DFT results

compound; symmetry; case; functional; remark; result
PoSe3; Im-3m; +1.5% biaxial strain in the (001) plane; PBEsol; doubtful; energy relative to the unstrained structure 4.521 meV/atom
Ca3Hf2Te7; #139; -; MACE-MPA-0 (machine-learned potential); -; lowest optical phonon frequency at Γ (imaginary shown as negative) -88.81 1/cm